DFT results

At the r²SCAN ΔSCF level, an O atom (neighbours Zn at 1.87 Å (which has 4 O), In at 2.03 Å (4 O), In at 2.08 Å (5 O)) in amorphous InGaZnO4 of low density (5.53 g/cm³) (defect-free, quenched sample 6) (remark: not checked against measurements; a learned potential made the glass) shows an O 1s core-level shift (CLS) from the mean O binding energy in the pristine film of -0.04 eV.